First-principles data

1. oxygen vacancy in amorphous InGaZnO4 (cooling rate 3 K/ps), Fermi level at the conduction band edge, relative to ½O2: HSE06 (remark: a learned potential made the glass; not checked against measurements) standard deviation over samples of the formation energy at the most stable site (charge +2) 0.25 eV, standard deviation over samples of the formation energy at the most stable site (charge 0) 0.15 eV
2. clean (0001) facet of Ru, reaction Ta(NMe2)5 → Ta(NMe2)4* + NMe2* (Ta(NMe2)5 = pentakis(dimethylamido)tantalum) at a full inhibitor layer of butanethiol (bound by BuSH → C4H9S* + ½ H2; 5.7 per nm²), less one molecule per cell,, 1.57 nm² supercell, gas pressure 10 Pa: transition-state theory on optB88-vdW//r2SCAN+rVV10 (remark: not checked against measurements; from a constrained structure, not a true saddle; the final products' energy is unknown; with estimated vibrations) log10 of the net rate per site in s⁻¹, ignoring competing reactions (150 °C) -69.8, log10 of the net rate per site in s⁻¹, ignoring competing reactions (250 °C) -57.8, log10 of the net rate per site in s⁻¹, ignoring competing reactions (350 °C) -49.6
3. alpha-quartz silica (space group P3221), defect pair of fluorine on the oxygen site and magnesium on the silicon site, charge -1, atom: Mg with 3 O at 1.84 to 1.86 Å and 1 F at 2.04 Å, part of the defect: PBEsol ΔSCF on r2SCAN geometries (remark: such values missed their lab check, which had only other elements; the frozen core may make Mg's shifts 10 to 20% too large) core-level Mg 2p binding-energy shift (relative to Mg on Si's site at charge -2) 1.85 eV
4. substrate-free Hf0.5Zr0.5O2 film 7 cation layers thick, cut parallel to the (-101) plane of the monoclinic P21/c crystal, interleaved Hf and Zr atomic planes, adsorbate-free: r2SCAN+rVV10 (remark: not checked against measurements; the k-mesh can miss a band edge) electron affinity (from the bulk band edge, mean of both faces) 2.44 eV
5. (2×1)-reconstructed Si(001) slab with the remaining surface sites capped by H atoms, reaction SnH2* → Sn* + H2(g) (elimination from an adsorbed fragment; the group's H leaves with one of its own H atoms) bridging neighbouring atoms of two dimers in one row (Si and Si), in-plane supercell area of 2.36 nm²: RPBE//r2SCAN+rVV10 (remark: not checked against measurements) reaction energy (to the separated products) -0.01 eV, reaction energy (to the adsorbed products, before desorption) 0.36 eV
6. reaction Ti(N(CH3)2)2Cl2* + H* → Ti(N(CH3)2)Cl2* + HN(CH3)2* on Si-terminated C54-TiSi2(111): RPBE//rev-vdW-DF2 activation barrier from the separately adsorbed reactants 1.16 eV
7. aluminum in place of an niobium atom in amorphous Ni60Nb40, mean value over the sites sampled: r2SCAN (remark: this method missed its lab check; a learned potential made the glass; only 2 sites gave a value; sites were chosen for an easy hop of the host's atom) activation energy of the vacancy hop relative to Nb's own (barrier difference less binding) -0.26 eV
8. indium nitride (InN) (space group P63mc), P substituting for N at an IDB*-type inversion domain boundary on (10-10), charge state 0: PBEsol on r2SCAN geometries (remark: not checked against measurements) segregation energy (on the site nearest the fault plane, negative if bound) 0.101 eV, segregation energy (on the lowest site near the fault, negative if bound) -0.006 eV
9. In2O3 with an amorphous structure, In atom (neighbours O at 2.06, 2.14 and 2.17 Å; H at 1.78 and 2.20 Å; nearest metal In at 3.35 Å; 1.78 Å from the defect) at an O vacancy holding two H (charge 0; as two H on metals; the missing O was bonded to 4 In; nearest metals In at 2.0 Å, In at 2.1 Å, In at 2.9 Å, In at 3.2 Å and In at 3.6 Å): LAK ΔSCF on r2SCAN geometries (remark: not checked against measurements; a learned potential made the glass; the structure isn't a minimum in HSE06) core-level In 3d binding-energy shift (relative to its element's mean in the defect-free film) 0.33 eV
10. gas-phase dissociative electron attachment e⁻ + Zr(NCO)(OMe)3 → Zr(OMe)3 + NCO⁻: r2SCAN-D4//ωB97X-D3(BJ) (remark: not checked against measurements) thermochemical threshold energy at 0 K 1.75 eV
11. process H2O + GeH(GeH3)(SiH3)2 → GeH4 + GeH(OH)(SiH3)2 in the aqueous phase, undissociated species, c = 1 mol/L, pure H2O as implicit solvent only: ωB97M-V/SMD//B3LYP-D4 (remark: checked against only a few measurements) Gibbs energy of reaction at 25 °C 20.6 kJ/mol, electronic energy of reaction 40.3 kJ/mol
12. W(110) with 3.5×10¹⁴ cm⁻² Br adsorbed on the terrace, etch step *WBr + *Br → WBr2(g) (the W is an adatom, and takes Br from the terrace), surface area of 1.13 nm² per cell: rev-vdW-DF2//r2SCAN+rVV10 (remark: not checked against measurements; a higher saddle may lie on the way; its electronic state is in doubt) activation barrier 0.37 eV
13. Hf-site W near the a-HfO2/a-InGa3Zn2O8 interface, at a depth of 0.6 Å in amorphous HfO2 from interface 2, 6-fold coordinated by O: HSE06 (remark: one site in one model) net spin moment (charge state +1) 1 μB, length of the W atom's shortest bond, to O (charge state +1) 1.818 Å, intrinsic atomic orbital (IAO) charge of the W atom (charge state +1) 1.82 e, largest Hirshfeld spin of one atom, on W (charge state +1) 0.76 μB
14. an isolated pair of neutral Al and Pt atoms, lowest electronic state found, relative to the separate atoms: scalar-relativistic LDA (remark: not checked against measurements) interaction energy (0.6 Å apart) 807.9 eV, interaction energy (0.7 Å apart) 475.4 eV, interaction energy (0.8 Å apart) 290.9 eV
15. cubic scandium oxide, defect pair of nitrogen on the oxygen site and a hydrogen interstitial defect, charge 0, C1 symmetry, local vibrational mode: the highest of 2, mainly a stretch of N-H: PBEsol at r2SCAN's lattice harmonic wavenumber 3139 cm-1
16. β-silicon nitride (space group P63/m), defect pair of germanium on the silicon site and a vacant silicon site, charge -1, spin 1/2, about C1 symmetry, nucleus: N with 2 Si at 1.69 Å, with the most spin: HSE06 isotropic ¹⁴N hyperfine coupling a 32.9 MHz, axial ¹⁴N hyperfine coupling b (A∥ = a + 2b) 36.8 MHz, quadrupole coupling eQVzz/h of ¹⁴N 5.47 MHz, field-gradient asymmetry η 0.61, net spin on the atom (in its Voronoi cell) 0.795 electrons, net s spin on the atom (in its PAW sphere) 0.022 electrons
17. aqueous Si-Si bond oxidation reaction SiH2F-SiH3 + H2O2 (cluster model of silicon), 1 M etchant, +3 explicit H2O, multi-step oxidation: LC-ωPBE-D3(BJ)/SMD//B3LYP-D4 (remark: this method missed its lab check; the change with temperature is unreliable) log10 of the Eyring rate per bond in s⁻¹ (80 °C, 1 mol/L of etchant) -5.1
18. S substituting for Co at the Σ9 (221)[1-10] symmetric tilt grain boundary in fluorite CoSi2, Co-site substitution, d = 1.4 Å from the GB plane, GB area per solute 1.27 nm²: r2SCAN (remark: not checked against measurements) segregation energy from a substitutional site in bulk CoSi2 (negative if bound) 0.29 eV
19. C on As's site in free-standing monolayer arsenene (buckled honeycomb): HSE06 most stable charge with Fermi level in mid gap 0.00 e, highest stable charge 1 e, lowest stable charge -1 e
20. splitting of adsorbed SiC into adsorbed carbon and adsorbed Si on Al-terminated Al3Ti(110): RPBE//rev-vdW-DF2 (remark: not checked against measurements) reaction energy (each species adsorbed separately) 0.63 eV
21. amorphous HfO2 with 6.7 OH/nm², reaction [C4H10O3P]H* + Hf(NEtMe)4 → [C4H10O3P]Hf(NEtMe)3* + HNEtMe (Hf(NEtMe)4 = tetrakis(ethylmethylamido)hafnium) at a full inhibitor layer of butylphosphonic acid (bound by BuPO3H2 + OH* → PC4H10O3* + H2O; 3.3 per nm²), 1.19 nm² supercell, gas pressure 10 Pa: transition-state theory on optB88-vdW//r2SCAN+rVV10 (remark: not checked against measurements; one patch of a glass that a learned potential made; with estimated vibrations) Arrhenius activation energy of desorption of the gaseous product (250 °C) 0.66 eV, log10 of the rate constant of desorption of the gaseous product in s⁻¹ (250 °C) 10.2
22. COS on the bare TiN(100) surface, molecular adsorbate, areal density 0.86 nm⁻²: r2SCAN+rVV10 net Bader charge on the adsorbate -0.51 e, work function change on adsorption 0.93 eV
23. an isolated pair of neutral Br and Tl atoms, lowest electronic state found, head-on collision, by centre-of-mass energy: scalar-relativistic LDA (remark: not checked against measurements) distance of closest approach (at 300 eV) 0.954 Å, distance of closest approach (at 1000 eV) 0.709 Å, distance of closest approach (at 3000 eV) 0.517 Å
24. single N-for-O substitution in an amorphous oxide with cation composition In:Ga:Zn = 4:1:1, O site initially coordinated by four In (2.12, 2.15, 2.17, 2.20 Å), Fermi level at the CBM, chemical potentials from ½N2 and ½O2: DD-PBE0 (remark: a learned potential made the glass; not checked against measurements, and a related check on crystals missed; a single hole may be bound too weakly; one site in one model) formation energy (charge 0) 5.13 eV